Simulation summary

With r2SCAN, we obtain for the (100) surface of MnZr2Se4 (space group C2/m) (ending in half a plane of Mn over 2 Se) a surface energy of 0.52 J/m².

Calculations on a (001) slab of NiNb4Si (space group P4/mcc, no. 124) (terminated by half a layer of NiSi, with 4 Nb beneath) with r2SCAN yield a surface energy of 2.67 J/m².

With r2SCAN, we obtain for a (103) slab of Pd2CaSi2 (space group I4/mmm, no. 139) (Pd-terminated, with Si beneath) a surface energy of 1.09 J/m².

With r2SCAN, we obtain for a (0001) slab of Nb2CP MAX phase (terminated by half a layer of P, with Nb beneath) a surface energy of 2.18 J/m².

Calculations on the (100) surface of YScSb (space group P4/nmm) (ending in YScSb over YScSb) with r2SCAN yield a surface energy of 1.18 J/m².

Calculations on the (010) surface of Nb4SiTe4 (space group Pbam) (ending in Te over Te and Nb) with r2SCAN+rVV10 yield a surface energy of 0.15 J/m².

With r2SCAN, we obtain for a (10-1) slab of BaC2 (space group C2/c, no. 15) (C-terminated, with Ba beneath) a surface energy of 0.34 J/m².

With r2SCAN, we obtain for a (110) slab of Nb2La3N5Se2 (space group I4/mmm, no. 139) (terminated by half a layer of N, with La3Nb2NSe2 beneath) a surface energy of 0.92 J/m².

With r2SCAN, we obtain for a (11-20) slab of ScAuO2 (space group R-3m, no. 166) (ScAuO2-terminated, with ScAuO2 beneath) a surface energy of 1.14 J/m².

With r2SCAN, we obtain for a (1110) slab of Zn4CdSe5 (space group I-4m2, no. 119) (Zn4CdSe5-terminated, with Zn4CdSe5 beneath) a surface energy of 0.40 J/m².

Calculations on a (0001) slab of RuZrCaO6 (space group P-31c, no. 163) (terminated by half a layer of Ca, with 3 O beneath) with r2SCAN yield a surface energy of 0.62 J/m².

With r2SCAN, we obtain for a (101) slab of PtPdSr (space group Imma, no. 74) (terminated by half a layer of Pt, with Sr beneath) a surface energy of 1.14 J/m².

With r2SCAN, we obtain for a (001) slab of AuAgP3 (space group C2/m, no. 12) (terminated by half a layer of Ag, with P beneath) a surface energy of 0.80 J/m².

Calculations on a (010) slab of IrRu7O16 (space group Immm, no. 71) (terminated by 4 O, with Ru7IrO8 beneath) with r2SCAN yield a surface energy of 1.32 J/m².

With r2SCAN, we obtain for a (010) slab of Sc3Se4 (space group Cmmm, no. 65) (terminated by half a layer of ScSe2, with Sc2Se2 beneath) a surface energy of 0.53 J/m².

Calculations on a (11-20) slab of FeLa3SiS7 (space group P63, no. 173) (La-terminated, with La and S beneath) with r2SCAN yield a surface energy of 0.86 J/m².

With r2SCAN, we obtain for a (001) slab of ordered inverse spinel SnMg2O4 (space group P4122, no. 91) (terminated by half a layer of Mg, with MgSnO4 beneath) a surface energy of 1.40 J/m².

With r2SCAN, we obtain for the (100) surface of ThCo2Sn2 (space group P4/nmm) (ending in ThCo2Sn2 over ThCo2Sn2) a surface energy of 1.24 J/m².

Calculations on the (0001) surface of BaZn2V2O8 (space group P-3) (ending in half a plane of Ba over 3 O) with r2SCAN yield a surface energy of 0.62 J/m².

With r2SCAN, we obtain for the (110) surface of Sc3Si (space group P42/n) (ending in Sc over Sc and Si) a surface energy of 1.34 J/m².

With r2SCAN, we obtain for the (010) surface of CaGe2O5 (space group Pbam) (ending in half a plane of Ge2O2 over O) a surface energy of 1.40 J/m².

With r2SCAN+rVV10, we obtain for a (10-1) slab of BaSn2O4H2 (space group P21/m, no. 11) (terminated by H (out of OH), with O (out of OH) and H beneath) a surface energy of 0.43 J/m².

With r2SCAN, we obtain for a (101) slab of Ni2BaP2 (space group I4/mmm, no. 139) (P-terminated, with Ni beneath) a surface energy of 0.85 J/m².

Calculations on the (010) surface of monoclinic BaIrO3 (space group C2/m) (ending in half a plane of O over BaIrO) with r2SCAN yield a surface energy of 0.96 J/m².